With r2SCAN, for the best-conducting or the mean polarisation, we obtain for Li3AlGe (R3m) (wavelength: 200, thickness: 10) a lowest plasmon energy ħω_p (highest-conductivity or averaged polarization) of 13.66 eV.